Calculated properties

When GaAlBP3 (P3m1, no. 156) (+1.5% equibiaxial strain in (0001)) is calculated with r2SCAN, the lattice parameter a is 3.701 Å, the cell parameter along the c axis is 9.042 Å, the ρ_calc is 3.103 g cm⁻³, the mean nearest-neighbour distance is 2.183 Å, the shortest P–X distance (X in the first shell) is 1.972 Å and the longest P bond length in the first coordination shell is 2.348 Å. We ran r2SCAN on SrMgPO4F (C2/c, no. 15) (cell parameters taken from CaMgPO4F) and found that its static dielectric constant κ is 9. When Al2Tl2SSe3 (P3m1) (-3% biaxial strain in the (0001) plane) is calculated with LDA, the E_strain is 15.88 meV per atom and the average in-plane normal stress (+ tensile, − compressive) is -4.067 GPa. We ran WC on L12 Mn3Ge (Pm-3m) (-2.4% uniaxial strain along [001]) and found that its net magnetization is 1.7 Bohr magnetons per atom. Experiment gives unstrained Mn3Ge (D0_22, I4/mmm) a saturation moment per atom of 0.23 μB (298 K, composition Mn3.4Ge). We ran PET-OMAD-S (machine-learned potential) on InGa3N3As (Cm, no. 8) and found that its frequency of the lowest Γ-point optical mode (negative values denote imaginary frequencies) is 73.73 cm-1. When SnP (R-3m, no. 166) is calculated with LDA, the mean density of states in a window of roughly ±0.2 eV centred on E_F is 0.094 states/eV per atom. When PtNi2 (Cmcm, no. 63) is calculated with WC, the volume is 12 Å3/atom. When NaAgSe (Cmme, no. 67) is calculated with PET-MAD-S 1.6+D3(BJ) (machine-learned potential) (remark: doubtful: it relaxed to a cell whose proportions differ from the given one's by over 8%), the volume is 26 Å3/atom. When ZrS2 (R-3m) (at 1 GPa) is calculated with HSE06+D3(BJ), the theoretical min. direct gap is 2.196 eV. When CuGeBiTe (R3m, no. 160) is calculated with WC, the theoretical bandgap energy is 0.0 eV. We ran HSE06 on YCo2Ag (P4/mmm) and found that its theoretical bandgap energy is 0.0 eV. We ran optB88-vdW on ScTaTi2P2 (I4mm, no. 107) and found that its enthalpy of formation is -1.0 eV/atom. We ran PBEsol on MgHgSe2 (P-4m2) (+1.2% biaxial strain in the (001) plane) and found that its frequency of the lowest Γ-point optical mode (negative values denote imaginary frequencies) is 38.34 cm-1, its orientation-averaged phonon thermal conductivity at 300 K is 2.040 W m-1 K-1, its κ_L (⊥ c, 300 K) is 2.265 W m-1 K-1, its c-axis component of the lattice thermal conductivity tensor at 300 K is 1.589 W m-1 K-1 and its κ_l,avg (300 K, no isotope scattering) is 2.060 W m-1 K-1. We ran HSE06 on TlHSnF6 (P1, no. 1) and found that its theoretical min. direct gap is 5.566 eV. We ran HSE06 on Fr2Na3I2Br3 (C2/m, no. 12) (remark: doubtful) and found that its harmonic mean of the directional hole effective masses is 1.656 m_0. We ran rVV10 on HfPt2Se5Te (P3m1, no. 156) (-0.8% equibiaxial strain in (0001)) and found that its volume is 24 Å3/atom. When BeZnS2 (Cm, no. 8) is calculated with r2SCAN, the volume is 17 Å3/atom. When InAlB2P4 (Pmm2, no. 25) (at 5 GPa) is calculated with LDA, the frequency of the lowest Γ-point optical mode (negative values denote imaginary frequencies) is 73.07 cm-1. When MoAu (P2_1/m, no. 11) is calculated with optB88-vdW, the mean Fermi velocity ⟨v_F⟩ is 6.015 10⁵ m/s. We ran rVV10 on ZnBr2 (P4_2/nmc, no. 137) and found that its maximum zone-centre vibrational frequency of the computational cell is 241.4 cm-1. When NaScS2 (R3m, no. 160) is calculated with LDA (remark: doubtful: it includes the strain energy of another functional's geometry), the enthalpy of formation is -1.9 eV/atom. We ran OFR2 on MgTiPdIn (F-43m) and found that its enthalpy of formation is -0.3 eV/atom. When LiAuSb2 (C2/m, no. 12) is calculated with PBEsol (remark: doubtful: it relaxed to a cell whose proportions differ from the given one's by over 8%; without LO-TO splitting), the highest phonon wavenumber at q = 0 (without LO–TO splitting) is 382 cm-1. When ZrW2B2 (I4/mmm) is calculated with PBEsol (remark: without LO-TO splitting), the highest phonon wavenumber at q = 0 (without LO–TO splitting) is 751 cm-1. We ran PET-OMAD-S (machine-learned potential) on Ag2ZnSiSSe3 (Cm) (-0.8% biaxial strain in the (100) plane) and found that its E_strain is 0.889 meV per atom and its average in-plane normal stress (+ tensile, − compressive) is -0.815 GPa. When Cu3Ni3Sn2 (Fmmm, no. 69) (biaxially strained by +3% in the (100) plane, cell otherwise fixed) is calculated with r2SCAN, the mean density of states in a window of roughly ±0.2 eV centred on E_F is 0.576 states/eV per atom, the E_strain is 22.72 meV per atom and the average in-plane normal stress (+ tensile, − compressive) is 8.345 GPa. We ran HSE06 on B3N2Sb (P-4m2, no. 115) and found that its volume is 9 Å3/atom. We ran PBEsol on Pt2Co5NiGe4 (Fmm2, no. 42) and found that its mean density of states in a window of roughly ±0.4 eV centred on E_F is 0.998 states/eV per atom, its degree of spin polarisation around E_F is -56.70 %, its maximum zone-centre vibrational frequency of the computational cell is 343.5 cm-1, its highest spin moment of any atom is 1.093 μB and its formation energy referenced to the P4mm phases of PtNi3Ge2 and PtCo3Ge2 is 9.211 meV per atom. When Pb3Ge5 (Amm2) is calculated with HSE06, the elastic Debye temperature θ_D is 208.7 K. We ran r2SCAN on MgHg3RhNi (C2/m, no. 12) (at 12 GPa) and found that its volume is 18 Å3/atom. When WTaN2 (P3m1, no. 156) is calculated with PBEsol, the ρ_calc is 13.34 g cm⁻³, the mean nearest-neighbour distance is 1.961 Å, the lattice parameter a is 3.030 Å, the cell parameter along the c axis is 6.147 Å and the Ta-site bond length averaged over the 4 nearest neighbours is 2.047 Å. We ran SCAN on CsK2I3 (P-3m1, no. 164) (remark: doubtful: it includes the strain energy of another functional's geometry) and found that its enthalpy of formation is -1.8 eV/atom.